Calculated properties

Within scalar-relativistic PBE0, an isolated pair of neutral Ge atoms (lowest electronic state found, head-on collision, by centre-of-mass energy) (remark: not checked against measurements) is found to have a r_min at 1000 eV of 0.581 angstrom and a r_min at 3000 eV of 0.4046 angstrom. Within CCSD(T)//ωB97X-D3(BJ), the gas-phase dissociative electron attachment e⁻ + ZnH(SiH3) → ZnH⁻ + SiH3 (remark: not checked against measurements) is found to have a thermochemical threshold E_th(0 K) of 2.14 eV.